Simulation summary

Within r2SCAN, Ti substituting for Ta in SrTa2Nb2O6 (P4/mmm) (1 in 6) is found to have a mean density of states in a window of roughly ±0.4 eV centred on E_F of 0.214 states/eV per atom.
Within r2SCAN, a N-for-S substitution (site 2 of 4) in tantalum niobium tungsten sulfide TaNbW2S8 (P-6m2, No. 187) (1-in-24 replacement) is found to have a mean density of states in a window of roughly ±0.4 eV centred on E_F of 0.380 states/eV per atom.
Within PBEsol, a S-for-Te substitution (site 4 of 4) in platinum palladium telluride PtPd3Te8 (P-3m1, No. 164) (doped with 12.5% sulfur) is found to have a mean density of states in a window of roughly ±0.4 eV centred on E_F of 0.454 states/eV per atom.
intermetallic La3Pt2NiIn3 (P31m, No. 157) was studied in SG4, where its mean density of states in a window of roughly ±0.4 eV centred on E_F equals 0.681 states/eV per atom.